## InAs(110) [F4̄3m]/CuInO₂(011̄2) [R3̄m]
r2SCAN+rVV10 results
W_sep: 1.09 J m-2
minimum atom–atom distance between film and substrate: 2.26 Å
interface dipole potential step ΔV: 0.247 eV

## NaH(100) [Fm3̄m]/Cu₂MgSiSe₄(110) [Pmn2₁]
r2SCAN+rVV10 results
W_sep: 0.413 J m-2
minimum atom–atom distance between film and substrate: 1.61 Å
interface dipole potential step ΔV: -1.71 eV

## ZnSe(110) [F4̄3m]/BaHCl(001) [P4/nmm]
r2SCAN+rVV10 results
W_sep: 0.208 J m-2
minimum atom–atom distance between film and substrate: 2.46 Å
interface dipole potential step ΔV: 0.263 eV

## Co₂FeAl(110) [Fm3̄m]/CuAu₃(110) [Pm3̄m]
r2SCAN+rVV10 results
W_sep: 3.24 J m-2
minimum atom–atom distance between film and substrate: 2.56 Å
contact potential difference (CPD): -0.241 eV

## Pmmn Cu3Al(100) on R-3m As(0001), fit 2
r2SCAN+rVV10 results
W_sep: 0.927 J m-2
minimum atom–atom distance between film and substrate: 2.35 Å
contact potential difference (CPD): 0.508 eV

## VIr₃(100) [Pm3̄m]/Mo₃B₂(100) [P4/mbm]
r2SCAN+rVV10 results
W_sep: 5.82 J m-2
minimum atom–atom distance between film and substrate: 2.08 Å
contact potential difference (CPD): 0.629 eV

## HfSi₂(010) [Cmcm]/Cu₃Al(001) [Pmmn]
r2SCAN+rVV10 results
W_sep: 3.12 J m-2
minimum atom–atom distance between film and substrate: 2.30 Å
contact potential difference (CPD): -0.555 eV

## Zn₂SiO₄(123̄1̄) [R3̄]/SnSb₂Te₄(0001) [R3̄m], fit 2
r2SCAN+rVV10 results
W_sep: 0.437 J m-2
minimum atom–atom distance between film and substrate: 2.57 Å
interface dipole potential step ΔV: 0.922 eV

## PtS₂(0001) [P3̄m1]/MoO₃(100) [Pnma]
r2SCAN+rVV10 results
W_sep: 0.194 J m-2
minimum atom–atom distance between film and substrate: 2.98 Å
interface dipole potential step ΔV: -0.829 eV

## Pna21 CdP2(110) on Pnna BiTaO4(010), fit 2
r2SCAN+rVV10 results
W_sep: 0.847 J m-2
minimum atom–atom distance between film and substrate: 2.21 Å
interface dipole potential step ΔV: 0.912 eV

## TiSi₂(111) [Fddd]/W(100) [Im3̄m], fit 3
r2SCAN+rVV10 results
W_sep: 5.14 J m-2
minimum atom–atom distance between film and substrate: 2.36 Å
contact potential difference (CPD): 0.229 eV

## P4/nmm BiOI(001) on F-43m BP(100)
r2SCAN+rVV10 results
W_sep: 0.212 J m-2